HSE06 on r2SCAN geometries predicts that an O atom (bonded to 2 Ga and 1 Zn at 1.80 to 1.98 Å) in amorphous InGaZnO4 (cooled at 3 K/ps) (defect-free, quenched sample 5) (remark: such values missed their lab check; a learned potential made the glass; the sign means little, as η is near 1) has a NQCC C_Q for ¹⁷O of 4.49 MHz.